Computed values

The (100) surface of HoBiS3 (Pnma) was studied in r2SCAN (remark: 4f levels left out), where its E_vac − E_VBM equals 5.59 eV.
Within r2SCAN, a Cs2AgAlCl6(100) slab (No. 225) is found to have a surface energy γ of 0.20 J/m².
Y3GaN (No. 221) was studied in r2SCAN, from the optical spectrum, where its plasma frequency of the conduction electrons equals 3.25 eV.
Nb3Se4 (No. 176) (wavelength: 633, thickness: 10) was studied in r2SCAN, where its b* equals 5, its chroma C* equals 7, its solar absorptance of a flat surface equals 58 %, its visible light transmittance of a film 10 nm thick equals 28 %, its width of the hyperbolic energy window equals 0.08 eV and its reflectance difference between polarizations at 633 nm equals 2 points.
CaCd7O8 (No. 187) was studied in HSE06, where its phonon thermal conductivity in the direction of highest conductivity at 300 K from HSE06 Boltzmann transport calculations equals 17.26 W/m-K.
Li2PbMgO4 (No. 119) was studied in r2SCAN, where its net spin moment equals 0.00 μ_B/atom.
Within PBEsol, SrZr4Te8 (No. 12) (wavelength: 555, thickness: 200) is found to have a smallest eigenvalue of the plasma frequency tensor of 0.51 eV, a ratio of the second-largest to the largest principal plasma energy of 0.97, a R at 555 nm of 23 %, a LSPR quality factor −ε′/ε″ (λ = 555 nm) of 0.00, a CIE L* of 55.2 and an a* of -2.
BaPdGe2 (No. 59) was studied in r2SCAN, where its mean imaginary relative permittivity ε″ due to interband transitions in the 800–2500 nm range equals 11.8, its volume-normalized absorption cross-section of a small spherical particle in water, averaged over λ = 700–1350 nm equals 7.4 μm² per μm³ and its volume-normalized absorption cross-section of a small spherical particle in water, averaged over λ = 400–700 nm equals 15.4 μm² per μm³.
Ag2CuAsTe4 (No. 121) was studied in the bands' velocities (r2SCAN, with PBEsol's spin-orbit correction), where its plasma energy ħω_p (r2SCAN) equals 1.79 eV.
Within r2SCAN, Dy2Pt2O7 (Fd-3m) is found to have a phonon thermal conductivity κ_ph in the direction where it is highest, from the Boltzmann equation with r2SCAN at 300 K of 17.06 W/m-K.
PtSi2 (Pnnm) was studied in r2SCAN, harmonic, where its lowest Γ-point optical phonon frequency (r2SCAN, negative if imaginary) equals 94 cm⁻¹, its largest vibrational wavenumber at the Brillouin-zone centre (r2SCAN, LO shift omitted) equals 454 cm⁻¹, its r2SCAN frequency of the softest cell-doubling mode (imaginary shown as negative) equals 57 cm⁻¹, its max. imag. phonon freq. (r2SCAN, listed as negative, 0 if none) equals 0 cm⁻¹, its maximum phonon wavenumber at the r2SCAN level equals 454 cm⁻¹ and its phonon DOS centroid (r2SCAN) equals 239 cm⁻¹.
Within phonons alone in r2SCAN, at 300 K, Li2AgIn (No. 216) is found to have an electron mean free path λ at 300 K (r2SCAN) of 12.7 nm.
InAsO3 (No. 160) was studied in r2SCAN, where its crystal density equals 5.07 g/cm^3, its decomposition energy (negative if stable) equals 39 meV atom⁻¹ and its cohesion energy equals 4.28 eV per atom.
Within r2SCAN+rVV10, AgZnInTe3 (No. 20) (temperature: 300) is found to have a phonon thermal conductivity along the c axis at 300 K from r2SCAN Boltzmann transport calculations of 2.33 W/m-K.
PtGeS (No. 29) was studied in G₀W₀@r2SCAN, where its theoretical E_g^dir (G0W0, no excitonic effects) equals 2.04 eV.
Within r2SCAN+rVV10, ErSiO (R-3m) is found to have a ΔE_f of -2.45 eV per atom.